Calculated properties

zinc-blende Si0.5Sn0.5(110) surface, 10.6 Å film with H-terminated surfaces
functional: DFT-PBEsol
electron affinity: 3.51 eV

GeBi2S2Te2 (R3m), sheet, 1L
functional: HSEsol
remark: doubtful
electron affinity: 4.88 eV

GaAlAs2 (P3m1), (11-20) surface, 8.0 Å film
functional: DFT-PBEsol
electron affinity: 3.98 eV

tantalum(V) oxide(010) surface (Pmmn), 13.1 Å thick film
functional: revPBE
electron affinity: 4.59 eV
measured: Ta2O5 (phase not stated): electron affinity = 3.3 eV